| Formula | Symmetry | Case | Functional | Result |
|---|---|---|---|---|
| rutile magnesium difluoride | P42/mnm, #136 | Mg 2p3/2 core level | HSE06 | core-level binding energy referenced to the VBM 45.86 eV |
| BeS2Zn | Cm, #8 | - | r2SCAN | refractive index for light polarized along the b axis 2.274; refractive index for light polarized at θ = 88° from z and φ = 0° from x 2.277; refractive index for light polarized at θ = 2° from z and φ = 180° from x 2.302 |